First-principles data

We ran r²SCAN with spin–orbit coupling on C14H13N3O3S in P21 and found that its spin-orbit-induced spin splitting in the valence band is 1 meV and its spin splitting of the conduction band is 0.00 meV.